DFT results

transition-state theory on r2SCAN+rVV10 (no better than guessing on published processes) run on bare Ru(0001) surface versus an amorphous Si₃N₄ surface with 4.3 NH₂ per nm² and 4.3 NH per nm², initial uptake of tricarbonyl(2,3-dimethylbutadiene)ruthenium after the inhibitor (dimethylamino)trimethylsilane (100 Pa; a layer with a one-molecule gap in each cell wherever it stays), gas-phase precursor at a pressure of 10 Pa (remark: this method missed its lab check on sticking probabilities; first steps on ideal surfaces, not a film's selectivity; one patch of a glass that a learned potential made; the slab has a lower form; this approach missed its lab check on selectivity; uptake on Ru(0001) may be too high) finished: base-10 logarithm of the uptake rate on Ru(0001) relative to Si₃N₄ at 150 °C = 17.0, base-10 logarithm of the uptake rate on Ru(0001) relative to Si₃N₄ at 250 °C = 14.6, base-10 logarithm of the uptake rate on Ru(0001) relative to Si₃N₄ at 350 °C = 12.9